Calculated properties

According to TM, LaBiRuAlO6 in R3 has a formation enthalpy of -2.2 eV atom⁻¹.